First-principles data

crystal; space group; theory; result
C6H9ClN2; P-1, triclinic; r2SCAN+rVV10; "hole eff. mass (4° from [10−1]) 1.5 m0; hole eff. mass (15° from [1−11]) 4.1 m0; hole eff. mass (23° from [110]) 4.5 m0"
Ba3Ni4Ga2; C2/m, monoclinic; r2SCAN meta-GGA; "reflectivity (450 nm) 50 %; reflectivity (550 nm) 51 %; reflectivity (633 nm) 52 %; reflectivity (650 nm) 52 %"
Pd2PtBi2; R-3m, rhombohedral; r2SCAN meta-GGA; density of states at the Fermi energy 0.42 per eV per atom
Sc3Mg2Cu3; Immm, orthorhombic; r2SCAN meta-GGA; "ε_1 at 633 nm -8.3; imaginary part of the dielectric constant at a wavelength of 633 nm 13"
CaNF; C2/m, monoclinic; r2SCAN meta-GGA; "N 2p PDOS per atom integrated over occupied states 3.8; band center ε_2p − E_VBM of occupied N states -4.95 eV; F 2p PDOS per atom integrated over occupied states 5.8; band center ε_2p − E_VBM of occupied F states -6.28 eV"
Y2RuIn8; P4/mmm; r2SCAN meta-GGA; "ħω_p 4.21 eV; Fermi-surface rms average of v_F 7.14 ×10⁵ m/s; interconnect figure of merit ρλ 20.6 ×10⁻¹⁶ Ω m²; smallest principal plasma frequency 3.47 eV; largest principal plasma frequency 4.53 eV; ρ × λ (best axis) 18.0 ×10⁻¹⁶ Ω m²"
Ca5Sn2P6; Pbam; r2SCAN meta-GGA; "band gap pressure coefficient -3.4 meV/GPa; computed slope of E_g versus the natural logarithm of volume 0.18 eV; computed hydrostatic deformation potential of the lowest direct gap (dE/d ln V) -0.74 eV; bulk modulus B 54.2 GPa"
YMg2Pt9; R-3m, rhombohedral; r2SCAN meta-GGA; "unscreened Drude plasma frequency ħω_p 3.80 eV; minimum unscreened plasma energy over polarizations 2.61 eV; localized surface plasmon resonance quality factor −ε_1/ε_2 at 633 nm 0.48; absorptance averaged over the solar spectrum in the opaque limit 33 %; luminous transmittance T_lum for a 10 nm thin film 21 %; bandwidth of hyperbolic dispersion 0.00 eV"
HfCrGe; I4/mmm, tetragonal; r2SCAN meta-GGA; maximum ρλ over the transport axes 36.6 ×10⁻¹⁶ Ω m²
AgGaSeS; Cc; r2SCAN meta-GGA; "Pugh's ratio B/G 3.26; speed of longitudinal sound waves 4.06 km/s; transverse wave speed c_T 1.90 km/s; mean acoustic wave velocity 2.13 km/s; T_D 223 K; minimum phonon thermal conductivity 0.54 W/m·K"
ordered ZrPtSn0.5Ge0.5; Pm, monoclinic; r2SCAN meta-GGA; "computed minimum direct energy gap 1.21 eV; computed band gap including spin-orbit coupling 1.07 eV"
Tl2RhF8; C2/m, monoclinic; r2SCAN meta-GGA; "imaginary part of the interband dielectric function at 3 eV 0.59; imaginary part of the interband dielectric function at 5 eV 1.6"
FeCoIr2; I-4m2; r2SCAN meta-GGA; "Fe-site V_zz -0.79 ×10²¹ V/m²; Fe quadrupolar asymmetry parameter η_Q 0.00; Co-site V_zz 2.29 ×10²¹ V/m²; Co quadrupolar asymmetry parameter η_Q 0.00; magnitude of C_Q(Co) 23.3 MHz; highest-frequency Co NQR line 4.99 MHz"
SrNb2S4; Pbcm; r2SCAN meta-GGA; energy separation ΔE to the next valence band 0.47 eV
CaNiAl5; P4/mmm, tetragonal; r2SCAN meta-GGA; "bandwidth of hyperbolic dispersion 0.00 eV; ⟨ε_2^inter⟩ (800–2500 nm) 25"
ZnGa8; I4/mmm, tetragonal; r2SCAN meta-GGA; "perceptual lightness L* 95; a* 0.00; b* -1; CIELAB chroma C* 1"